compound & space group & case & theory & remark & result & expt. \\
\hline
monoclinic Nb$_3$Mo$_2$WC$_2$N$_4$ & Cm & - & r2SCAN & - & density 9.594 g/cm³; mean distance to the nearest neighbour 2.187 Å; lattice constant a 12.60 Å; lattice constant b 2.909 Å; lattice constant c 7.662 Å; β of the conventional cell 115.2 ° & - \\
trigonal Cd$_3$STe$_2$ & P3m1 & - & Stillinger-Weber (force field) & - & volume 30.7 Å³ per atom & - \\
hexagonal BaCaNH & P6$_3$mc & +2.4% strain along the [0001] axis, no transverse cell relaxation & vdW-DF-cx & - & computed smallest direct gap 1.886 eV & - \\
rhombohedral Mg$_2$YSbO$_6$ & R3 & shear strain of +3.6% between the [0001] and [1$\bar{1}$00] directions & HSE06 & doubtful & hole mass (harmonic mean over directions) 3.422 m_e & - \\
tetragonal TaPt$_6$Ge & P4/mmm & - & PBEsol & - & density of states within about 0.2 eV of the Fermi level 0.632 states/eV per atom; shear modulus (Hill average) 71.68 GPa; Young's modulus (Hill average) 196.3 GPa; elastic constant C11 345.3 GPa; elastic constant C12 212.8 GPa; elastic constant C13 200.4 GPa & - \\
monoclinic In$_3$Al$_3$As$_4$P$_2$ & Cm & 2 GPa & PBEsol & - & mean electron effective mass 0.12 electron masses & - \\
MnPt2Se6 & C2/m & no spin & r2SCAN+rVV10 & - & lattice constant a 15.43 Å; lattice constant b 3.627 Å; lattice constant c 6.953 Å; density 7.976 g/cm³; mean distance to the nearest neighbour 2.456 Å & - \\
S & P3221 & - & HSE06+D3 & - & mean electron effective mass 0.98 electron masses & - \\
Cr3Pt7 & C2/m & - & HSE06 & - & density of states within about 0.2 eV of the Fermi level 0.605 states/eV per atom; spin polarisation near the Fermi level 41.97 %; largest spin moment on one atom 3.501 μB & Cr1.2Pt2.8 (alloy, Cu3Au type, Pm-3m): ordered moment 2.56 μB (for Cr, 300 K, assuming equal Cr moment on both sites, neutron diffraction plus magnetization) \\
VSn2PtSe8 & P3m1 & +0.8% uniaxial strain along [0001] & HSEsol & - & largest spin moment on one atom 1.537 μB & - \\
Zr5Mn3 & P4/mmm & - & r2SCAN & - & density of states within about 0.2 eV of the Fermi level 0.997 states/eV per atom & - \\
stannite Cu$_2$CdGeTe$_4$ & - & +1.2% (001) biaxial strain & r2SCAN & - & energy relative to the unstrained cell 1.468 meV/atom; mean in-plane stress, positive in tension 0.714 GPa & - \\
trigonal HfZr$_3$Pb$_2$As$_2$ & P$\bar{3}$m1 & 0% unlike-species pairs, P$\bar{3}$m1 ordering & HSE06 & doubtful: it includes the strain energy of another functional's geometry & energy relative to the P3m1 order 1.192 meV/atom & - \\
monoclinic Cd$_3$ZnS$_2$Te$_2$ & Pm & - & MACE-MPA-0 (machine-learned potential) & - & formation energy -0.55 eV per atom & - \\
BaMn3O4 & Cmmm & on the lattice of BaCu3O4 & EV93 & doubtful & net magnetic moment 1.31 μB per atom & - \\
tetragonal Cs$_2$CdTiO$_4$ & I$\bar{4}$ & - & HSE06 & - & volume 20.6 Å³ per atom & - \\
monoclinic CuInW$_2$O$_8$ & C2/c & - & r2SCAN & - & computed band gap 0.81 eV & - \\
In3AlN2As2 & Cm & - & r2SCAN & - & volume 19.6 Å³ per atom & - \\
IrIn2BiO8 & Cmmm & -0.8% biaxial strain in the (001) plane & BEEF-vdW & - & density of states within about 0.4 eV of the Fermi level 0.205 states/eV per atom; spin polarisation near the Fermi level 21.38 %; largest spin moment on one atom 1.001 μB & - \\
AgCu4Sn & F-43m & - & SevenNet-l3i5 (machine-learned potential) & - & formation energy 0.00 eV per atom & - \\
hexagonal BaHOI & P6$_3$mc & - & PBEsol & without LO-TO splitting & highest zone-center phonon frequency 3586 cm⁻¹ & - \\
Sr2CaIrS6 & P21/c & - & r2SCAN+rVV10 & - & volume 22.3 Å³ per atom & - \\
trigonal MgCdBe$_2$Te$_4$ & P3m1 & - & N12 & - & formation energy -0.29 eV per atom & - \\
hexagonal Mg$_7$Ga & P$\bar{6}$m2 & keeping the Mg$_7$Sn lattice & r2SCAN & - & mean distance to the nearest neighbour 3.127 Å; mean distance from the Ga site to its 12 nearest neighbours 3.162 Å & - \\